Computed values

According to scalar-relativistic ωB97M-V, a pair of neutral Zr and Xe atoms in vacuum (ΔE = E_pair − ΣE_atom, lowest electronic state identified) (remark: not checked against measurements) has an energy relative to the separated atoms at R = 0.35 Å of 8383.7 eV, an energy relative to the separated atoms at R = 0.4 Å of 5753.6 eV, an energy relative to the separated atoms at R = 0.45 Å of 4131.0 eV, an energy relative to the separated atoms at R = 0.5 Å of 3076.9 eV, an energy relative to the separated atoms at R = 0.6 Å of 1781.8 eV and an energy relative to the separated atoms at R = 0.7 Å of 1045.2 eV.

According to scalar-relativistic PBE0, a pair of neutral F and Sc atoms in vacuum (ΔE = E_pair − ΣE_atom, lowest electronic state identified) (remark: not checked against measurements) has an energy relative to the separated atoms at R = 0.4 Å of 863.7 eV, an energy relative to the separated atoms at R = 0.45 Å of 640.7 eV, an energy relative to the separated atoms at R = 0.5 Å of 471.5 eV, an energy relative to the separated atoms at R = 0.6 Å of 253.0 eV, an energy relative to the separated atoms at R = 0.7 Å of 139.4 eV and an energy relative to the separated atoms at R = 0.8 Å of 79.85 eV.

According to scalar-relativistic LDA, a pair of neutral Sr and Au atoms in vacuum (ΔE = E_pair − ΣE_atom, lowest electronic state identified) (remark: not checked against measurements) has an energy relative to the separated atoms at R = 0.35 Å of 10152.4 eV, an energy relative to the separated atoms at R = 0.4 Å of 6995.3 eV, an energy relative to the separated atoms at R = 0.45 Å of 4913.4 eV, an energy relative to the separated atoms at R = 0.5 Å of 3486.3 eV, an energy relative to the separated atoms at R = 0.6 Å of 1875.6 eV and an energy relative to the separated atoms at R = 0.7 Å of 1090.6 eV.

According to scalar-relativistic Hartree-Fock, an isolated pair of neutral Sc and Cu atoms (lowest electronic state found, relative to the separate atoms) (remark: not checked against measurements) has an energy relative to the separated atoms at R = 1.8 Å of 3.994 eV, an energy relative to the separated atoms at R = 2 Å of 2.044 eV and an energy relative to the separated atoms at R = 2.2 Å of 0.900 eV.

At the scalar-relativistic CCSD(T) level, an isolated pair of neutral Co and Os atoms (lowest electronic state found, relative to the separate atoms) (remark: not checked against measurements) shows an energy relative to the separated atoms at R = 0.35 Å of 7349.1 eV and an energy relative to the separated atoms at R = 0.9 Å of 233.0 eV.

According to scalar-relativistic LDA, an isolated pair of neutral Si and Ir atoms (lowest electronic state found, relative to the separate atoms) (remark: not checked against measurements; lacks spin-orbit coupling, which matters here) has an energy relative to the separated atoms at R = 0.9 Å of 185.0 eV, an energy relative to the separated atoms at R = 1 Å of 113.5 eV, an energy relative to the separated atoms at R = 1.1 Å of 68.23 eV, an energy relative to the separated atoms at R = 1.2 Å of 40.23 eV, an energy relative to the separated atoms at R = 1.3 Å of 22.64 eV and an energy relative to the separated atoms at R = 1.4 Å of 11.38 eV.

At the scalar-relativistic MP2 level, a pair of neutral Be and V atoms in vacuum (ΔE = E_pair − ΣE_atom, lowest electronic state identified) (remark: not checked against measurements) shows an energy relative to the separated atoms at R = 0.3 Å of 886.4 eV, an energy relative to the separated atoms at R = 0.35 Å of 607.5 eV, an energy relative to the separated atoms at R = 0.4 Å of 432.3 eV, an energy relative to the separated atoms at R = 0.45 Å of 318.4 eV, an energy relative to the separated atoms at R = 0.5 Å of 241.2 eV and an energy relative to the separated atoms at R = 0.6 Å of 144.4 eV.

According to scalar-relativistic LDA, a pair of neutral Ti and Bi atoms in vacuum (ΔE = E_pair − ΣE_atom, lowest electronic state identified) (remark: not checked against measurements; lacks spin-orbit coupling, which matters here) has an energy relative to the separated atoms at R = 1.8 Å of 4.946 eV, an energy relative to the separated atoms at R = 2 Å of -0.356 eV, an energy relative to the separated atoms at R = 2.2 Å of -2.548 eV and an energy relative to the separated atoms at R = 2.4 Å of -3.171 eV.

According to scalar-relativistic ωB97M-V, a pair of neutral N and Ni atoms in vacuum (ΔE = E_pair − ΣE_atom, lowest electronic state identified) (remark: not checked against measurements) has an energy relative to the separated atoms at R = 0.9 Å of 33.43 eV, an energy relative to the separated atoms at R = 1 Å of 18.32 eV, an energy relative to the separated atoms at R = 1.1 Å of 9.143 eV, an energy relative to the separated atoms at R = 1.2 Å of 3.654 eV, an energy relative to the separated atoms at R = 1.3 Å of 0.532 eV and an energy relative to the separated atoms at R = 1.4 Å of -1.091 eV.

At the scalar-relativistic Hartree-Fock level, an isolated pair of neutral K and Ta atoms (lowest electronic state found, relative to the separate atoms) (remark: not checked against measurements) shows an energy relative to the separated atoms at R = 0.7 Å of 602.6 eV, an energy relative to the separated atoms at R = 0.8 Å of 369.3 eV and an energy relative to the separated atoms at R = 0.9 Å of 232.2 eV.

According to scalar-relativistic r2SCAN, a neutral Re atom interacting with a second neutral Re atom in vacuum (ΔE = E_pair − ΣE_atom, lowest electronic state identified) (remark: not checked against measurements; lacks spin-orbit coupling, which matters here) has an energy relative to the separated atoms at R = 1.8 Å of -1.023 eV and an energy relative to the separated atoms at R = 2 Å of -2.989 eV.

According to scalar-relativistic LDA, a pair of neutral Ru and Cd atoms in vacuum (ΔE = E_pair − ΣE_atom, lowest electronic state identified) (remark: not checked against measurements) has an energy relative to the separated atoms at R = 0.8 Å of 575.6 eV, an energy relative to the separated atoms at R = 0.9 Å of 348.1 eV, an energy relative to the separated atoms at R = 1 Å of 219.3 eV, an energy relative to the separated atoms at R = 1.1 Å of 141.8 eV, an energy relative to the separated atoms at R = 1.2 Å of 92.25 eV and an energy relative to the separated atoms at R = 1.3 Å of 59.82 eV.

At the scalar-relativistic ωB97M-V level, an isolated pair of neutral Ag and I atoms (lowest electronic state found, relative to the separate atoms) (remark: not checked against measurements) shows an energy relative to the separated atoms at R = 1.4 Å of 46.47 eV, an energy relative to the separated atoms at R = 1.5 Å of 29.54 eV, an energy relative to the separated atoms at R = 1.6 Å of 18.44 eV, an energy relative to the separated atoms at R = 1.8 Å of 6.139 eV, an energy relative to the separated atoms at R = 2 Å of 0.646 eV and an energy relative to the separated atoms at R = 2.2 Å of -1.712 eV.

According to scalar-relativistic Hartree-Fock, an isolated pair of neutral Ar and Kr atoms (lowest electronic state found, relative to the separate atoms) (remark: the same calculation in r2SCAN missed its lab check on noble gases' repulsion below 80 eV) has an energy relative to the separated atoms at R = 1.1 Å of 97.28 eV, an energy relative to the separated atoms at R = 1.2 Å of 68.67 eV, an energy relative to the separated atoms at R = 1.3 Å of 50.12 eV, an energy relative to the separated atoms at R = 1.4 Å of 37.96 eV, an energy relative to the separated atoms at R = 1.5 Å of 29.20 eV and an energy relative to the separated atoms at R = 1.6 Å of 22.58 eV.

According to scalar-relativistic MP2, a pair of neutral Ge and Sb atoms in vacuum (ΔE = E_pair − ΣE_atom, lowest electronic state identified) (remark: not checked against measurements) has an energy relative to the separated atoms at R = 0.8 Å of 481.2 eV, an energy relative to the separated atoms at R = 0.9 Å of 292.4 eV, an energy relative to the separated atoms at R = 1 Å of 179.1 eV, an energy relative to the separated atoms at R = 1.1 Å of 111.9 eV, an energy relative to the separated atoms at R = 1.2 Å of 71.19 eV and an energy relative to the separated atoms at R = 1.3 Å of 45.70 eV.

At the scalar-relativistic MP2 level, a pair of neutral Te and Pb atoms in vacuum (ΔE = E_pair − ΣE_atom, lowest electronic state identified) (remark: not checked against measurements; lacks spin-orbit coupling, which matters here) shows an energy relative to the separated atoms at R = 1.2 Å of 153.9 eV, an energy relative to the separated atoms at R = 1.3 Å of 99.97 eV, an energy relative to the separated atoms at R = 1.4 Å of 65.30 eV, an energy relative to the separated atoms at R = 1.5 Å of 42.54 eV, an energy relative to the separated atoms at R = 1.6 Å of 27.29 eV and an energy relative to the separated atoms at R = 1.8 Å of 9.806 eV.